DFT results

scheelite-type silver(I) perrhenate, +2.4% (100) biaxial strain
functional: GGA-PBEsol
E_strain: 2.709 meV per atom
average in-plane stress (tensile positive): 1.450 GPa

cubic strontium hafnium oxide
functional: SCAN
remark: doubtful
direction-averaged hole mass mh (harmonic mean): 1.302 mₑ